DFT results

When the gas-phase dissociative ionization e⁻ + FeF2(CO)2 → FeF2(CO) + CO⁺ + 2 e⁻ is calculated with B2GP-PLYP-D3(BJ)//ωB97X-D3(BJ) (remark: not checked against measurements), the reaction threshold energy from thermochemistry at 0 K is 14.48 eV.
We ran r2SCAN-D4//ωB97X-D3(BJ) on the gas-phase dissociative ionization e⁻ + ZrOF → ZrF⁺ + O + 2 e⁻ (remark: not checked against measurements) and found that its reaction threshold energy from thermochemistry at 0 K is 14.52 eV.